{"formula": "Ga4PAsSb2", "sg": "R3m", "case": "at 6 GPa", "xc": "DFT (PBEsol)", "cell volume per atom [Å³/atom]": 22.9}
{"formula": "tetragonal LiYOS", "sg": "P4/nmm", "xc": "r2SCAN+rVV10", "cell volume per atom [Å³/atom]": 15.5}
{"formula": "tetragonal BaLaS2F", "sg": "P4/nmm", "case": "(100) biaxial strain, ε = -1%", "xc": "HSE06 hybrid DFT", "cell volume per atom [Å³/atom]": 25.8}
{"formula": "trigonal BaMgPd2Zn2 intermetallic", "sg": "P-3m1", "case": "(11-20) biaxial strain, ε = +1%", "xc": "HSE06 hybrid DFT", "cell volume per atom [Å³/atom]": 22.2}